Calculated properties

When unstrained HfSiO4 (amorphous) is measured, the band gap is 6.0 eV.
Q: What does hybrid DFT (HSE06) give for HfSiO₄ in Cmmm (on the lattice of TiSiO4)?
A: The calculated electronic band gap is 3.41 eV.

Q: What does HSE06+D3(BJ)-ATM give for AlGaIn₂O₆ in P6̄m2 (-3% uniaxial strain along [11-20])?
A: The calculated lowest direct bandgap is 4.174 eV.

Q: What does DFT (PBE) give for AgCu4Al5 in C2/m (+1.2% uniaxial strain along [010])?
A: The DOS within ~0.2 eV of EF is 0.220 states/eV per atom, the elastic strain energy is 0.809 meV per atom and the uniaxial stress σ (positive in tension) is 1.618 GPa.

Q: What does DFT (PBE) give for a sheet of LiCuBr2 (-1% uniaxial strain in its plane, at right angles to a shortest lattice vector)?
A: The elastic strain energy is 0.259 meV per atom and the 2D uniaxial stress σ (positive in tension) is -0.162 N/m.